Simulation summary

GGA-PBE gives Nb4WSi5 (R-3m) a volume of 16.8 Å³/atom.